Simulation summary

TM gives lithium at the copper position (Li_{Cu}) in orthorhombic CaLaCuTe3 (space group Cmcm) (1 out of 6) (remark: doubtful: it includes the strain energy of another functional's geometry) a ΔE_sub of -1.43 eV. r²SCAN predicts that lanthanum at the calcium position (La_{Ca}) in tetragonal Cs2Ca2PAs (space group P4mm) (1 out of 8) has a ΔE_sub of 0.80 eV. HSE predicts that Pt substituting for Ag in AgGeTaO5 (space group C2/c) (1 in 4) (remark: doubtful: it includes the strain energy of another functional's geometry) has a ΔE_sub of 2.81 eV. GGA-PBEsol predicts that titanium at the hafnium position (Ti_{Hf}) (site 3 of 3) in triclinic Hf5N2 (space group P-1) (1 out of 20) has a ΔE_sub of 0.06 eV. r2SCAN+D3(BJ)-ATM+SOC gives Sb substituting for Nb (site 1 of 3) in Nb2SSe3 (space group P-6m2) (1 in 12) (remark: doubtful: it includes the strain energy of another functional's geometry) a ΔE_sub of 4.10 eV. HSE gives cadmium at the indium position (Cd_{In}) in cubic Cu6InO8 (space group Fm-3m) (1 out of 4) a ΔE_sub of 2.22 eV. HSE06+D3(BJ) gives antimony at the niobium position (Sb_{Nb}) (site 1 of 2) in trigonal Nb3S4 (space group P-3m1) (1 out of 12) a ΔE_sub of 4.94 eV. GGA-PBEsol predicts that selenium at the zinc position (Se_{Zn}) in ilmenite-type zinc metagermanate (1 out of 8) has a ΔE_sub of 4.84 eV. GGA-PBEsol predicts that oxygen at the phosphorus position (O_{P}) in hexagonal Zr5Pb3P (space group P6_3/mcm) (1 out of 4) has a ΔE_sub of -1.35 eV. r2SCAN+SOC predicts that calcium at the silver position (Ca_{Ag}) in tetragonal LaAgOSe (space group P4/nmm) (1 out of 8) has a ΔE_sub of -1.24 eV. r²SCAN gives germanium at the ruthenium position (Ge_{Ru}) in rhombohedral Ba2LaRuO6 (space group R-3) (1 out of 4) (remark: not the ground state) a ΔE_sub of -0.50 eV. SevenNet-0 (machine-learned potential) predicts that bismuth at the tin position (Bi_{Sn}) (site 2 of 3) in orthorhombic La2PdCu3Sn4 (space group C222) (1 out of 12) has a ΔE_sub of 0.44 eV. MS-B86bl predicts that arsenic at the antimony position (As_{Sb}) in trigonal Zr6PtSb2 (space group P31m) (1 out of 12) (remark: doubtful: it includes the strain energy of another functional's geometry) has a ΔE_sub of -0.46 eV. r²SCAN predicts that Si substituting for C in MgHf2C (space group R-3m) (1 in 13) (remark: doubtful) has a ΔE_sub of 2.83 eV. DFT-LDA predicts that iridium at the tungsten position (Ir_{W}) in tetragonal tungstia (space group P4/nmm) (1 out of 8) (remark: doubtful) has a ΔE_sub of 7.09 eV. r2SCAN-L gives S substituting for Te (site 1 of 2) in La8GeP3Te4 (space group R-3m) (1 in 8) (remark: doubtful: it includes the strain energy of another functional's geometry) a ΔE_sub of -0.82 eV. r2SCAN+SOC predicts that aluminum at the niobium position (Al_{Nb}) in δ′-niobium(III) nitride (1 out of 18) has a ΔE_sub of 2.08 eV. r2SCAN-L predicts that aluminum at the indium position (Al_{In}) in tetragonal La2Pt2In (space group P4/mbm) (1 out of 6) (remark: doubtful: it includes the strain energy of another functional's geometry) has a ΔE_sub of 0.46 eV. HSE gives Cl substituting for O (site 2 of 2) in TiSn2O6 (space group P42/mnm) (1 in 24) a ΔE_sub of 3.82 eV. DFT-LDA predicts that copper at the nickel position (Cu_{Ni}) in cubic ScMnNi4 (space group F-43m) (1 out of 16) (remark: doubtful: it includes the strain energy of another functional's geometry) has a ΔE_sub of 0.34 eV. r²SCAN gives cadmium at the gallium position (Cd_{Ga}) in tetragonal VFe6Ga (space group P4/mmm) (1 out of 4) (remark: doubtful) a ΔE_sub of 1.66 eV. SevenNet-l3i5 (machine-learned potential) gives F substituting for O in Ba2LaIrO6 (space group R-3) (1 in 18) a ΔE_sub of -1.35 eV. optB86b-vdW predicts that gallium at the platinum position (Ga_{Pt}) in cubic Bi2Pt2O7 (bismuth platinate) (space group Fd-3m) (1 out of 8) (remark: doubtful: it includes the strain energy of another functional's geometry) has a ΔE_sub of -3.14 eV. r²SCAN predicts that Rh substituting for Cd in chalcopyrite CdSnAs2 (space group I-42d) (1 in 8) has a ΔE_sub of 0.78 eV. revTPSS gives Cu substituting for Zn in Mg3ZnO4 (space group P-43m) (1 in 4) (remark: doubtful: it includes the strain energy of another functional's geometry) a ΔE_sub of 2.83 eV. MACE-MPA-0 (machine-learned potential) predicts that arsenic at the silicon position (As_{Si}) in wurtz-stannite Cu2HgSiS4 (1 out of 4) has a ΔE_sub of 2.13 eV. PET-OMat-S (machine-learned potential) gives cadmium at the copper position (Cd_{Cu}) in rhombohedral CuNO3 (cuprous nitrate) (space group R-3c) (1 out of 8) a ΔE_sub of -0.67 eV. DFT-LDA predicts that sulfur at the selenium position (S_{Se}) in orthorhombic CuAlSeTe (space group I2_12_12_1) (1 out of 8) has a ΔE_sub of -0.49 eV. SG4 gives boron at the sulfur position (B_{S}) in monoclinic LaCu2Bi2S2O4 (space group C2/m) (1 out of 8) (remark: doubtful: it includes the strain energy of another functional's geometry) a ΔE_sub of 2.41 eV. DFT-LDA gives oxygen at the chlorine position (O_{Cl}) (next to 1 Mg and 2 Mn) in a sheet of Mg2MnCl6 (1 out of 18) (remark: doubtful: it includes the strain energy of another functional's geometry) a ΔE_sub of -0.66 eV. MACE-MPA-0 (machine-learned potential) gives Au substituting for Ir (site 2 of 3) in Y2FeIr4P3 (space group C222) (1 in 12) a ΔE_sub of 1.60 eV. MACE-MPA-0 (machine-learned potential) predicts that indium at the palladium position (In_{Pd}) (site 1 of 2) in D022 TaPd3 (1 out of 27) has a ΔE_sub of 0.88 eV.